Relaxed structures from a DFT study of GeH4 adsorbed on a free monolayer of h-BN

They can include metastable forms and reference structures, such as a clean host or a free molecule. Learned potentials proposed many of the starting structures, and made any amorphous part.

A slab (B25GeH4N25), relaxed in r2SCAN+rVV10 with the first atom held:
55
Lattice="12.5026 0 0 -6.2513 10.8276 0 0 0 17" pbc="T T F"
B 0 1.444 5.028
N 1.25 0.722 5.032
N 3.751 0.722 5.034
N 6.251 0.722 5.034
N 8.752 0.722 5.029
N 11.252 0.722 5.028
B 2.501 1.444 5.032
B 5.001 1.444 5.034
B 7.502 1.444 5.031
B 10.002 1.444 5.024
N 0 2.888 5.018
N 2.5 2.888 5.029
N 5.001 2.888 5.034
N 7.502 2.888 5.029
N 10.002 2.888 5.012
B -1.25 3.609 5.01
B 1.25 3.61 5.02
B 3.751 3.61 5.031
B 6.252 3.61 5.032
B 8.752 3.609 5.02
N -1.25 5.053 5.005
N 1.25 5.053 5.013
N 3.751 5.053 5.03
N 6.251 5.053 5.032
N 8.752 5.053 5.018
B -2.501 5.776 5.011
B 0.001 5.775 5.011
B 2.501 5.775 5.024
B 5.001 5.775 5.032
B 7.502 5.775 5.027
N -2.501 7.219 5.016
N 0 7.219 5.019
N 2.501 7.219 5.028
N 5.001 7.219 5.032
N 7.502 7.219 5.028
B -3.751 7.941 5.025
B -1.25 7.94 5.022
B 1.25 7.941 5.027
B 3.751 7.941 5.032
B 6.251 7.941 5.032
N -3.751 9.384 5.031
N -1.25 9.384 5.03
N 1.25 9.384 5.032
N 3.751 9.384 5.032
N 6.251 9.384 5.032
B -5.001 10.106 5.032
B -2.501 10.106 5.032
B 0 10.106 5.032
B 2.501 10.106 5.032
B 5.001 10.106 5.031
H -2.348 4.128 7.962
H 0.099 4.557 7.954
H -1.496 6.461 7.982
Ge -1.246 5.043 8.473
H -1.238 5.027 9.994

A slab (B25GeH4N25), relaxed in r2SCAN+rVV10 with the first atom held:
55
Lattice="12.5026 0 0 -6.2513 10.8276 0 0 0 17" pbc="T T F"
B 0 1.444 5.028
N 1.251 0.722 5.025
N 3.751 0.722 5.046
N 11.253 0.722 5.031
B 2.502 1.444 5.034
B 10.003 1.444 5.046
N 0.001 2.887 5.039
N 2.501 2.888 5.035
B 1.251 3.609 5.043
N -3.75 9.384 5.038
N 6.252 9.384 5.044
B -5 10.105 5.034
B -2.5 10.106 5.048
B 5.002 10.106 5.043
N 6.252 0.722 5.06
N 8.752 0.722 5.055
B 5.002 1.444 5.055
B 7.502 1.444 5.06
N 5.002 2.887 5.056
N 7.502 2.887 5.061
N 10.003 2.887 5.052
B -1.25 3.609 5.05
B 3.752 3.609 5.05
B 6.252 3.609 5.061
B 8.753 3.609 5.059
N -1.249 5.053 5.058
N 1.251 5.053 5.055
N 3.752 5.053 5.058
N 6.252 5.053 5.062
N 8.753 5.053 5.061
B -2.5 5.775 5.06
B 0.001 5.775 5.059
B 2.501 5.775 5.058
B 5.002 5.775 5.061
B 7.502 5.775 5.062
N -2.5 7.218 5.059
N 0.001 7.218 5.062
N 2.501 7.218 5.062
N 5.002 7.219 5.061
N 7.502 7.218 5.057
B -3.75 7.94 5.052
B -1.25 7.94 5.06
B 1.251 7.94 5.062
B 3.752 7.94 5.059
B 6.252 7.94 5.055
N -1.25 9.384 5.058
N 1.251 9.384 5.062
N 3.752 9.384 5.055
B 0.001 10.106 5.061
B 2.501 10.106 5.057
H -0.193 0.863 7.992
H 2.066 1.897 7.993
H -4.418 10.251 8.004
Ge 1.234 0.73 8.503
H 1.23 0.738 10.024

A slab (B25GeH4N25), relaxed in r2SCAN+rVV10 with the first atom held:
55
Lattice="12.5026 0 0 -6.2513 10.8276 0 0 0 17" pbc="T T F"
B 0 1.444 5.028
N 1.25 0.722 5.04
N 3.751 0.722 5.046
N 6.251 0.722 5.045
N 8.752 0.722 5.038
N 11.252 0.722 5.03
B 2.501 1.444 5.042
B 5.001 1.444 5.046
B 7.502 1.444 5.04
B 10.002 1.444 5.026
N 0 2.888 5.011
N 2.5 2.888 5.039
N 5.001 2.888 5.046
N 7.502 2.888 5.037
N 10.002 2.888 5.01
B -1.25 3.609 5.004
B 1.25 3.61 5.027
B 3.751 3.609 5.044
B 6.252 3.609 5.043
B 8.752 3.61 5.025
N -1.25 5.053 5.01
N 1.25 5.053 5.029
N 3.751 5.053 5.044
N 6.251 5.053 5.043
N 8.752 5.053 5.028
B -2.501 5.775 5.025
B 0 5.775 5.026
B 2.501 5.775 5.04
B 5.001 5.775 5.045
B 7.502 5.775 5.039
N -2.5 7.218 5.038
N 0 7.218 5.038
N 2.501 7.219 5.044
N 5.001 7.219 5.046
N 7.502 7.219 5.043
B -3.751 7.94 5.043
B -1.25 7.94 5.041
B 1.25 7.94 5.043
B 3.751 7.94 5.045
B 6.251 7.94 5.045
N -3.751 9.384 5.046
N -1.25 9.384 5.046
N 1.25 9.384 5.046
N 3.751 9.384 5.044
N 6.251 9.384 5.044
B -5.001 10.106 5.045
B -2.5 10.106 5.046
B 0 10.106 5.046
B 2.501 10.106 5.043
B 5.001 10.106 5.041
H -1.23 2.172 8.014
H -2.473 4.323 8.029
H 0.012 4.324 8.022
Ge -1.229 3.603 8.529
H -1.225 3.595 10.05
